AcIrSbO (space group P4/nmm) by DFT (r2SCAN) → 450 nm reflectance 26 %, 550 nm reflectance 37 %, 633 nm reflectance 38 %, 650 nm reflectance 36 %